CdCl2-type cobalt dichloride, -0.8% uniaxial strain along [11-20] by rVV10 => largest spin moment on one atom 2.503 μB, energy relative to the unstrained cell 0.232 meV/atom, uniaxial stress, positive in tension -0.444 GPa; vs lab value: unstrained CoCl2 (rhombohedral, R-3m): ordered moment = 3.1 μB (for Co, neutron diffraction)